DFT results

## diamond (carbon), silicon–vacancy pair (Si(C)–Vac(C)), charge -1, spin 1/2, about C2h symmetry, nucleus: C with 4 C at 1.54 to 1.56 Å, 1.54 Å from the atom with the most spin, mean of 4 alike
PBEsol on HSE06 geometries results
isotropic ¹³C hyperfine coupling a: -4.23 MHz
axial ¹³C hyperfine coupling b (A∥ = a + 2b): 0.59 MHz
net spin on the atom (in its Voronoi cell): 0.001 electrons

## 4H-SiC (P63mc), Si on C's site next to Ti on Si's site, 4H polytype, charge +1, spin 1/2, on the quasi-cubic site of C and the quasi-cubic site of Si, about C3v symmetry, nucleus: C with 4 Si at 1.88 to 1.89 Å, 3.31 Å from the atom with the most spin, mean of 3 alike
r2SCAN on HSE06 geometries results
remark: in a test radical the isotropic part was over 25% off the all-electron value
isotropic ¹³C hyperfine coupling a: 9.66 MHz
axial ¹³C hyperfine coupling b (A∥ = a + 2b): 3.08 MHz